{"compound": "orthorhombic Am3FeO6", "space_group": "#36", "method": "r2SCAN+U", "opposite-spin valence band edge below the VBM [eV]": 2.30, "opposite-spin conduction band edge above the CBM [eV]": 1.69}
{"compound": "orthorhombic Ta2Co3Se8", "space_group": "#55", "method": "DFT (r2SCAN)", "minimum Co–Se interatomic distance [Å]": 2.33, "minimum Ta–Se interatomic distance [Å]": 2.54}
{"compound": "orthorhombic IOF3", "space_group": "#19", "method": "r2SCAN+rVV10", "principal EFG component Vzz at the I site [×10²¹ V/m²]": -68.9, "ηQ(I)": 0.05, "absolute value of the nuclear quadrupole coupling constant of iodine [MHz]": 1146, "highest-frequency I NQR line [MHz]": 344, "principal EFG component Vzz at the O site [×10²¹ V/m²]": 17.2, "ηQ(O)": 0.22}
{"compound": "hexagonal AlSc3N2", "space_group": "#194", "method": "DFT (r2SCAN)", "stiffness coefficient c11 [GPa]": 279, "stiffness coefficient c12 [GPa]": 73.6, "stiffness coefficient c13 [GPa]": 56.0, "stiffness coefficient c33 [GPa]": 276, "stiffness coefficient c44 [GPa]": 92.4}
{"compound": "rhombohedral BiSnAu2", "space_group": "#160", "method": "r2SCAN+rVV10", "minimum Au–Sn interatomic distance [Å]": 2.80, "minimum Au–Bi interatomic distance [Å]": 2.95}
{"compound": "triclinic C8H6ClN3O", "space_group": "#2", "method": "r2SCAN+rVV10", "convex hull distance ΔE_hull [meV per atom]": 282, "crystal binding energy relative to isolated atoms [eV/atom]": 5.08, "crystal density [g/cm^3]": 1.68}
{"compound": "CrMnCoSi", "space_group": "F-43m", "method": "DFT (r2SCAN)", "compression modulus [GPa]": 164}
{"compound": "trigonal Pd2SrBaAs2", "space_group": "#164", "method": "r2SCAN+rVV10", "width of the hyperbolic region [eV]": 0.68, "mean imaginary part of the interband dielectric function from 800 to 2500 nm": 10}
{"compound": "orthorhombic TiLiCsF6", "space_group": "#60", "method": "DFT (r2SCAN)", "conduction-band density-of-states effective mass [m_0]": 42, "effective DOS Nc (T = 300 K) [cm^-3]": 6.7e+21, "E_CB2 − E_CB1 [eV]": 0.00, "effective mass of a hole (m*h) [m_0]": 35, "hole DOS effective mass [m_0]": 22, "effective valence band density of states (300 K) [cm^-3]": 2.7e+21}
{"compound": "monoclinic MnBaS3", "space_group": "#15", "method": "DFT (r2SCAN)", "mh* along b [m_0]": 0.81, "mh at 12° to [100] [m_0]": 1.1, "hole effective mass at 12° from the normal to the ab plane [m_0]": 2.9}
{"compound": "monoclinic Bi2TeO6", "space_group": "#14", "method": "DFT (r2SCAN)", "stiffness coefficient c44 [GPa]": 31.8, "stiffness coefficient c55 [GPa]": 25.1, "stiffness coefficient c66 [GPa]": 20.4, "stiffness coefficient c15 [GPa]": 9.3, "stiffness coefficient c25 [GPa]": 4.2, "stiffness coefficient c35 [GPa]": 6.1}
{"compound": "tetragonal Ru2CoTa", "space_group": "#123", "method": "DFT (r2SCAN)", "Ta 5d contribution to N(EF) in states per eV per Ta atom": 0.36, "Co 3d contribution to N(EF) in states per eV per Co atom": 0.97, "Ru 4d contribution to N(EF) in states per eV per Ru atom": 0.95}